Simulation summary

Q: What does rev-vdW-DF2 give for adsorbed Rh(PF3)2 on Rh(111)?
A: The shortest Rh-Rh bond length at the adsorbate/surface interface is 2.57 Å, the Rh-P bond length of the adsorbed species is 2.18 Å and the maximum F–P bond distance in the adsorbate is 1.59 Å.